DFT results

crystal  system  functional  remark  E_B(Zn 2p3/2) (adsorbate-free surface E_vac = 0, calibrated to one experimental line) [eV]
bare a-InGaZnO4  surface Zn atom (bonded to 3 O, and to F of the adsorbate; 1.5 Å below the adsorbate-free surface's top heavy atom) beside intact adsorbed MoF6, coverage = 0.86/nm2  HSE06 ΔSCF on r2SCAN+rVV10 geometries  its lab check passed, but had no case like this; one small patch, and a learned potential made the glass; partly dissociated, with a bond stretched by over 18%; its calibration, in a metal, may not carry over; a bond of the surface opens  1027.75
hydroxylated wurtzite ZnO(0001), with 5.6 bridging OH per nm²  surface Zn atom (bonded to 3 O, and to N of the adsorbate; 1.1 Å below the adsorbate-free surface's top heavy atom) beside the adsorbed product of the step OH* + aniline → NHPh* + H2O, coverage 0.92 per nm²  PBEsol ΔSCF on r2SCAN+rVV10 geometries  the slab has an unscreened polarization field; the slab's own field lowers the top's lines by roughly 0.2 eV against the substrate's; its calibration, in a metal, may not carry over; the product may have lower forms  1024.23